First-principles data

crystal, symmetry, method, result
RbCuCrCl6, No. 5, r²SCAN+U+rVV10, electron effective mass m* 25.00 m_0
MnGaCr4S8, No. 216, r²SCAN, atomic volume 18.2 Å^3/atom
V2W, No. 227, r²SCAN, "abs. cross section per particle volume (small sphere in water, 400–700 nm) 8.9 μm²/μm³; abs. cross section per particle volume (small sphere in water, 700–1350 nm) 3.2 μm²/μm³"
K2NpPuSe4, No. 10, r²SCAN+rVV10, magnetisation μ0M 0.44 T
SrBiO(BO3), No. 14, r²SCAN, hydrostatic pressure coefficient of the energy gap 38.3 meV/GPa; computed volume deformation potential of the band gap aV -3.24 eV; computed change in the smallest direct energy gap per unit volumetric strain -3.14 eV; bulk modulus −V(∂P/∂V) 84.6 GPa
Nb3Ru4Sn, Pmma, r²SCAN, computed band gap 0.00 eV
Pd6Zn5Sb, No. 65, r²SCAN, atomic volume 14.7 Å^3/atom
Cu6AgSn, P-6m2, r²SCAN, dNN(Cu–Cu) 2.54 Å; closest Cu–Ag contact distance 2.68 Å; closest Cu–Sn contact distance 2.68 Å
ordered Cd0.5Zn0.5Te0.25Se0.75, No. 5, GW (G₀W₀@r²SCAN), computed band gap 1.99 eV
Li3LaCe2S6, No. 12, r²SCAN, La-site Vzz 4.35 ×10²¹ V/m²; EFG asymmetry parameter η at the La site 0.02; size of the La NMR quadrupolar coupling CQ 21.6 MHz; La NQR frequency ν_NQR (highest line) 4.64 MHz
Bi2P4O13, No. 15, r²SCAN, electron occupation of the 2p subshell per oxygen atom 5.0; occupied O 2p band center relative to the valence band maximum -2.87 eV
BaMg4Ga, No. 51, r²SCAN, stiffness matrix element C11 46.6 GPa; stiffness matrix element C12 25.8 GPa; stiffness matrix element C13 16.4 GPa; stiffness matrix element C22 66.2 GPa; stiffness matrix element C23 17.0 GPa; stiffness matrix element C33 44.7 GPa